DFT results

* monoclinic CuFeS₄ (P2/m): DFT (r2SCAN) absorption cross section per particle volume (C_abs/V) for a small sphere immersed in water, 400 to 700 nm 11 μm²/μm³, absorption cross section per particle volume (C_abs/V) for a small sphere immersed in water, 700 to 1350 nm 7.3 μm²/μm³
* Zr3Zn3Al2 (Cmcm): DFT (r2SCAN) absorption cross section per particle volume (C_abs/V) for a small sphere immersed in water, 400 to 700 nm 17 μm²/μm³, absorption cross section per particle volume (C_abs/V) for a small sphere immersed in water, 700 to 1350 nm 5.1 μm²/μm³
* orthorhombic Sr₂CuGe₂Si (Fmmm): DFT (r2SCAN) absorption cross section per particle volume (C_abs/V) for a small sphere immersed in water, 400 to 700 nm 11 μm²/μm³, absorption cross section per particle volume (C_abs/V) for a small sphere immersed in water, 700 to 1350 nm 5.6 μm²/μm³
* hexagonal CaYCuAs₂ (P6₃mc): DFT (r2SCAN) absorption cross section per particle volume (C_abs/V) for a small sphere immersed in water, 400 to 700 nm 14 μm²/μm³, absorption cross section per particle volume (C_abs/V) for a small sphere immersed in water, 700 to 1350 nm 0.50 μm²/μm³